Crystal, Space group, Case, Functional, Remark, Result
Mo2S3Se, Pm, "sheet, 1 layer", r²SCAN+D3(BJ), doubtful, hole mass (harmonic mean over directions) 3.100 m_e
PbCdTe2, R-3m, -, MACE-MPA-0 (machine-learned potential), without LO-TO splitting, highest zone-center phonon 104 cm⁻¹
Cs2PtCl6, Fm-3m, "neutral vacancy on the cesium sublattice, simulation box of 36 atoms", DFT-PBE, -, mean outward shift of the defect site's first shell of neighbours 0.059 Å; largest shift of a host atom 0.070 Å
SrPbZrTiO6, I-4, -, DFT-PBE, -, lattice constant a 5.703 Å; lattice constant c 8.177 Å; density 6.616 g/cm³; mean distance to the nearest neighbour 2.129 Å; shortest distance between two atoms 1.983 Å